Computed values

According to PBE0-D3(BJ) on r²SCAN+rVV10 geometries, the reaction Si-CH3 + HBr → Si-Br + CH4 of one molecule with one Si-CH3 bond in porous OSG (SiCOH) with CH3/Si = 2/3 (Si$_{27}$C$_{18}$O$_{45}$H$_{54}$ cell) (for one 1.84 Å Si–C bond selected for low transition-state energy, attacked Si coordinated by 3 O and 1 C, leaving C by 3 H and 1 Si, at 111°, 111° and 112° to the breaking bond) (remark: barely checked against measurements; the glass is a bond-switching model; probably about 0.2 eV too low, to judge by coupled cluster on molecules) has a transition-state energy (relative to the free gas and the empty glass) of 1.28 eV and an activation barrier (from the molecule's lowest state beside the bond) of 1.73 eV.
According to rev-vdW-DF2 on r²SCAN+rVV10 geometries, the reaction Si-O + NH3 → Si-NH2 + H-O of one molecule with one Si-O bond in glassy Zn$_{2}$SiO$_{4}$ (for cleavage of an individual 1.63 Å Si–O bond chosen for a low-lying transition state, target Si bearing 4 O, departing O shared by 1 Si and 2 Zn at 112° and 141° to that bond) (remark: barely checked against measurements; a learned potential made the glass; other bonds change too; probably about 0.2 eV too low, to judge by coupled cluster on molecules; the search is unsure in glasses with a metal; the attacked bond doesn't fully break; includes a lasting rearrangement of the glass) has a transition-state energy (relative to the free gas and the empty glass) of 0.91 eV.
According to r²SCAN+rVV10, the reaction Si-O + HBr → Si-Br + H-O of one molecule with one Si-O bond in amorphous SiOₓ with x = 1.75 (modelled as Si40O70) (mean over 3 typical bonds) (remark: barely checked against measurements; the glass is a bond-switching model; probably about 0.2 eV too low, to judge by coupled cluster on molecules; at some sites the attacked bond doesn't fully break; at some sites a higher saddle may lie on the way) has a transition-state energy (relative to the free gas and the empty glass) of 1.56 eV and an activation barrier (from the molecule's lowest state beside the bond) of 1.40 eV.
At the r²SCAN on r²SCAN+rVV10 geometries level, the reaction Si-C + H2 → Si-H + H-C of one molecule with one Si-C bond in Si$_{46}$N$_{32}$C$_{26}$H$_{28}$ model of a-SiCN:H at 21 at% H (for one representative 1.91 Å Si–C bond, attacked Si coordinated by 2 N and 2 C, leaving C by 1 H and 3 Si, at 97°, 112° and 127° to the breaking bond) (remark: barely checked against measurements; the glass is a bond-switching model; other bonds change too; this glass's gap and easiest reactions may be those of defects; probably about 0.2 eV too low, to judge by coupled cluster on molecules) shows a transition-state energy (relative to the free gas and the empty glass) of 2.79 eV and an activation barrier (from the molecule's lowest state beside the bond) of 2.75 eV.
According to RPBE//r²SCAN+rVV10, the reaction O-H* + SnMe(NMe2)3 → O-Sn(NMe2)3* + CH4 (first ligand exchange) on hydroxylated rutile SnO2(110), with 4.7 terminal OH and 4.7 bridging OH per nm² (1.29 nm² cell) (remark: r2SCAN+rVV10 missed its lab check on barriers; a barrierless path may exist; a lower path may exist; sensitive to the slab's thickness) has a transition-state energy (relative to the separated reactants) of 2.47 eV.
At the RPBE//r²SCAN+rVV10 level, the etch step (*C)3CH + NF2(g) → (*C)3C• + NHF2(g) (NF2• taking H) on diamond(111) with one H on each top C atom (in-plane cell area of 0.88 nm²) (remark: r2SCAN+rVV10 missed its lab check on barriers; semilocal DFT tends to lower or remove radicals' barriers) shows a transition-state energy (relative to the separated reactants) of 1.10 eV and a reverse barrier (from the adsorbed products) of 0.12 eV.
According to r²SCAN+rVV10, the reaction Si-CH3 + CH3OH → Si-OCH3 + CH4 of one molecule with one Si-CH3 bond in low-k organosilicate glass (SiCOH) with a 1:3 CH3:Si ratio (Si$_{30}$C$_{10}$O$_{55}$H$_{30}$ supercell) (averaged over 3 representative bonds) (remark: barely checked against measurements; the glass is a bond-switching model; probably about 0.2 eV too low, to judge by coupled cluster on molecules) has a transition-state energy (relative to the free gas and the empty glass) of 1.54 eV and an activation barrier (from the molecule's lowest state beside the bond) of 1.92 eV.
At the HSE06-D3(BJ)//r²SCAN+rVV10 with a CCSD(T) cluster correction level, the etch step (*O)2(*SiCl)SiCl + Cl(g) → (*O)2SiCl2 + *SiCl• (Cl• breaking the Si-Si dimer bond; O inserted in two of its back bonds) on Si(100)-(2×1) slab fully Cl-capped at the dimers, one Cl per dimer atom (cell area 1.18 nm²) (remark: this method missed its lab check on barriers; a lower path may exist; its electronic state is in doubt; semilocal DFT tends to lower or remove radicals' barriers; without the halogen atom's spin-orbit coupling) shows a transition-state energy (relative to the separated reactants) of 0.60 eV.